{"compound": "V2MoS2Se4", "space_group": "P3m1, trigonal", "method": "rVV10", "volume [Å3/atom]": 20.7}